Computed values

## LaIr2SnSb (P4/nmm, no. 129)
DFT-r2SCAN results
Bader volume averaged over La sites: 22.1 Å^3
Bader volume averaged over Ir sites: 24.5 Å^3
Bader volume averaged over Sn sites: 19.1 Å^3
Bader volume averaged over Sb sites: 19.8 Å^3

## Zr2Ti3Nb2 (C2/m, no. 12)
DFT-r2SCAN results
Bader volume averaged over Zr sites: 18.9 Å^3
Bader volume averaged over Ti sites: 14.7 Å^3
Bader volume averaged over Nb sites: 26.2 Å^3